{"compound": "Cd2SiTe4", "space_group": "I-42m", "method": "r2SCAN+rVV10", "mean Bader charge on cadmium atoms [e]": 0.58, "mean Bader charge on silicon atoms [e]": 0.94, "mean Bader charge on tellurium atoms [e]": -0.52}
{"compound": "AgAu2F12", "space_group": "P-1", "method": "r2SCAN+rVV10", "mean Bader charge on silver atoms [e]": 1.37, "mean Bader charge on gold atoms [e]": 2.20, "mean Bader charge on fluorine atoms [e]": -0.48}
{"compound": "Ba2Co9O14", "space_group": "R-3", "method": "r2SCAN+U", "mean Bader charge on barium atoms [e]": 1.61, "mean Bader charge on cobalt atoms [e]": 1.45, "mean Bader charge on oxygen atoms [e]": -1.16}
{"compound": "LaMg4Cu2", "space_group": "Cmmm", "method": "r2SCAN", "mean Bader charge on lanthanum atoms [e]": 1.43, "mean Bader charge on magnesium atoms [e]": 0.80, "mean Bader charge on copper atoms [e]": -2.31}
{"compound": "Na2TlBiSe4", "space_group": "P2/m", "method": "r2SCAN+rVV10", "mean Bader charge on sodium atoms [e]": 0.85, "mean Bader charge on thallium atoms [e]": 0.87, "mean Bader charge on bismuth atoms [e]": 1.20, "mean Bader charge on selenium atoms [e]": -0.94}
{"compound": "Sr8PtAgAu2", "space_group": "P2/m", "method": "r2SCAN", "mean Bader charge on strontium atoms [e]": 1.15, "mean Bader charge on platinum atoms [e]": -2.54, "mean Bader charge on silver atoms [e]": -2.04, "mean Bader charge on gold atoms [e]": -2.30}
{"compound": "ZnSc2S4", "space_group": "Pnma", "method": "r2SCAN", "mean Bader charge on zinc atoms [e]": 0.95, "mean Bader charge on scandium atoms [e]": 1.91, "mean Bader charge on sulfur atoms [e]": -1.19}
{"compound": "SnGe2Br6", "space_group": "P-3m1", "method": "r2SCAN+rVV10", "mean Bader charge on tin atoms [e]": 1.15, "mean Bader charge on germanium atoms [e]": 1.00, "mean Bader charge on bromine atoms [e]": -0.53}
{"compound": "VW3Mo8", "space_group": "Immm", "method": "r2SCAN", "mean Bader charge on vanadium atoms [e]": 0.81, "mean Bader charge on tungsten atoms [e]": -0.17, "mean Bader charge on molybdenum atoms [e]": -0.04}
{"compound": "Ir2ZrAl", "space_group": "P4/mmm", "method": "r2SCAN", "mean Bader charge on iridium atoms [e]": -1.95, "mean Bader charge on zirconium atoms [e]": 1.68, "mean Bader charge on aluminum atoms [e]": 2.21}
{"compound": "MgAg2Ga6", "space_group": "P21/c", "method": "r2SCAN", "mean Bader charge on magnesium atoms [e]": 1.50, "mean Bader charge on silver atoms [e]": -0.52, "mean Bader charge on gallium atoms [e]": -0.08}
{"compound": "BaAcCrO4", "space_group": "I4mm", "method": "r2SCAN+U", "mean Bader charge on barium atoms [e]": 1.52, "mean Bader charge on chromium atoms [e]": 1.83, "mean Bader charge on actinium atoms [e]": 2.22, "mean Bader charge on oxygen atoms [e]": -1.39}